Ag1 C1 Mn1 Sc2 (space group P4/mmm) was studied in PBEsol+DMFT (remark: not the ground state), where its largest lasting moment of a d shell in the paramagnet equals 1.697 μB, its largest instantaneous moment of a d shell equals 2.449 μB and its mass enhancement of the quasiparticles equals 2.566.

Cd1 Cu2 Pb1 S3 Te1 (space group Cm) was studied in DFT (PBEsol), where its elastic Debye temperature equals 204.7 K.

Within PET-OMAD-S (machine-learned potential), Zr5TaGe4 (space group P4/m) (-1% biaxial strain in the (001) plane) is found to have an energy relative to the unstrained cell of 2.641 meV/atom and a mean in-plane stress, positive in tension of -2.353 GPa.

Within DFT (PBEsol), Cr1 Cu2 Se4 Si1 (space group Pmn2_1) is found to have a density of states within about 0.4 eV of the Fermi level of 0.388 states/eV per atom, a spin polarisation near the Fermi level of 98.60 % and a largest spin moment on one atom of 3.547 μB.

ordered Cs0.5Rb0.5O4Br0.5Cl0.5 (space group R3m) was studied in DFT (r2SCAN), where its onset of strong absorption (10 per μm) equals 5.706 eV, its reflectance at 589 nm equals 5.963 %, its refractive index at 589 nm equals 1.646, its extinction coefficient at 589 nm equals 0.000, its refractive index at 193 nm equals 1.602 and its extinction coefficient at 193 nm equals 0.631.

Within HSE03, Ga2Al3PAs4 (space group Imm2) is found to have a computed smallest direct gap of 1.891 eV.

CaCuFeGe2 (space group I-4m2) (+2.4% biaxial strain in the (001) plane) was studied in PBEsol+SOC (remark: not the ground state), where its density of states within about 0.2 eV of the Fermi level equals 0.656 states/eV per atom, its largest spin moment on one atom equals 2.120 μB and its largest orbital moment on one atom, in size equals 0.074 μB.

Within hybrid DFT (HSE06), ordered Hf0.5Zr0.5O2 (space group Cmmm) ([100], [001] shear strain component = +2.25%) is found to have a computed smallest direct gap of 5.322 eV, a hole mass (harmonic mean over directions) of 1.853 m_e, an energy relative to the unstrained cell of 2.221 meV/atom and a shear stress of 2.511 GPa.

Within PBEsol+U, UV2 (space group P6/mmm) is found to have a computed band gap of 0.00 eV.

Within LAK, Cu4 Ge3 Sr1 (space group P4/mmm) (remark: doubtful: it includes the strain energy of another functional's geometry) is found to have a formation energy of -0.14 eV/atom.

Hf2TaW6 (space group C2/m) (on the lattice of Ti2TaW6) was studied in hybrid DFT (HSE06), where its computed band gap equals 0.00 eV.

Co4 Fe5 Ni1 (space group P4/m) was studied in MACE-MPA-0 (machine-learned potential), where its bulk modulus equals 199 GPa.

bismuth-IV (space group Cmce) was studied in hybrid DFT (HSE06), where its density of states within about 0.2 eV of the Fermi level equals 0.458 states/eV per atom.

Within hybrid DFT (HSE06), CdPt5Pd2 (space group I4/mmm) (+3.6% shear strain between [001] and [100]) is found to have a density of states within about 0.2 eV of the Fermi level of 0.643 states/eV per atom and a shear stress of 2.492 GPa.

Within hybrid DFT (HSE06), Ca2 N3 P1 Sn1 Ti1 (space group Pm) ((001) in-plane biaxial strain of +1.2%) is found to have a computed band gap of 0.94 eV.

Within MACE-MPA-0 (machine-learned potential), silicon diselenide (space group P2_1/c) (under uniaxial strain of -3% in the [010] direction) is found to have an energy relative to the unstrained cell of 1.606 meV/atom and a uniaxial stress, positive in tension of -0.625 GPa.